Calculated properties

[DFT (r2SCAN)] indium gallium zinc oxide (space group R3m), phosphorus substitutional on oxygen, on the 3a site with 3 Ga neighbours at a mean 1.91 Å: phosphorus Bader net charge at a total defect charge of +7 = 3.88 e, phosphorus Bader net charge at a total defect charge of +5 = 3.87 e